Simulation summary

Formula, Symmetry, System, Functional, Remark, Highest phonon wavenumber at q = 0 (without LO–TO splitting) [cm⁻¹]
cubic RhNb3, "Pm-3n, #223", uniaxially strained by +1% along [110], r²SCAN, without LO-TO splitting, 300